DFT results

Q: What does EAM (force field) give for NiAg (P4/mmm)?
A: The mixing energy relative to Ni and Ag in the Fm$\bar{3}$m structure is 204.4 meV per atom.